Au2La, (110) film, approximately 8 Å thick, with Zn on the outermost Au sites
functional: DFT (PBE)
density of electronic states g(E) within roughly 0.2 eV on either side of the Fermi level: 0.771 states/eV per atom

tetragonal As2CaCoFe(100) [I-4m2, No. 119], t_film = 7.8 Å
functional: DFT (PBE)
remark: doubtful
density of electronic states g(E) within roughly 0.2 eV on either side of the Fermi level: 0.905 states/eV per atom

rock-salt YBi [Fm-3m], (001) surface, 6.3 Å film
functional: DFT (PBEsol)
remark: doubtful
density of electronic states g(E) within roughly 0.2 eV on either side of the Fermi level: 0.118 states/eV per atom

hexagonal CoRh [P6_3/mmc, No. 194]
functional: vdW-DF2
density of electronic states g(E) within roughly 0.2 eV on either side of the Fermi level: 1.337 states/eV per atom
average electron speed at the Fermi level: 3.151 10⁵ m/s
spin polarisation of the electronic states near the Fermi level: -31.82 %
largest local spin magnetic moment μ_spin: 1.801 μ_B

tetragonal CoIrNiSi6(100) [I4mm, No. 107], t_film = 3.8 Å
functional: DFT (PBE)
density of electronic states g(E) within roughly 0.2 eV on either side of the Fermi level: 0.405 states/eV per atom

NbSi2, (0001) film, approximately 13 Å thick, with Ta on the outermost Nb sites
functional: SCAN
density of electronic states g(E) within roughly 0.2 eV on either side of the Fermi level: 0.633 states/eV per atom

Au3Cu [Pm-3m], (111) surface, 4.6 Å film
functional: DFT (PBE)
density of electronic states g(E) within roughly 0.2 eV on either side of the Fermi level: 0.319 states/eV per atom

orthorhombic Al2CuRu(110) [Cmme, No. 67], t_film = 4.3 Å
functional: r2SCAN meta-GGA
density of electronic states g(E) within roughly 0.2 eV on either side of the Fermi level: 0.464 states/eV per atom

hR6-CaSi2(11-20), t_film = 7.7 Å
functional: RPBE
density of electronic states g(E) within roughly 0.2 eV on either side of the Fermi level: 0.303 states/eV per atom

monoclinic S4TaW [Cm, No. 8], sheet, 2 monolayers
functional: rVV10
density of electronic states g(E) within roughly 0.2 eV on either side of the Fermi level: 0.417 states/eV per atom

trigonal AuNiSn2(11-20) [P-3m1, No. 164], t_film = 4.2 Å
functional: r2SCAN meta-GGA
density of electronic states g(E) within roughly 0.2 eV on either side of the Fermi level: 0.409 states/eV per atom

GeSbTi, (100) film, approximately 7 Å thick
functional: DFT (PBEsol)
density of electronic states g(E) within roughly 0.2 eV on either side of the Fermi level: 0.750 states/eV per atom